the reaction Cu(CF3C(O)CC(CF3)O)(vtms)* → Cu(vtms)* + CF3C(O)CC(CF3)O* on Al-terminated θ-CuAl2(001) (vtms: vinyltrimethylsilane, SiC5H12) was studied in rev-vdW-DF2, where its Cu-O distance in the transition state (breaking bond) equals 2.86 Å, its magnitude of the transition state's imaginary frequency (rigid slab) equals 64 cm-1, its net Bader charge on the adsorbate in the transition state equals -4.47 e and its zero-point correction to the forward barrier equals -0.02 eV.